DFT results

Calculations on lutetium silver telluride (LuAgTe2) [P-42_1m, No. 113] with HSE06 hybrid DFT yield a calculated minimum direct energy gap of 1.469 eV. With HSE06 hybrid DFT, we obtain for the (010) surface plane of Pb4SnSTe4 [Cm, No. 8] (film thickness 6.9 Å) a calculated minimum direct energy gap of 0.628 eV.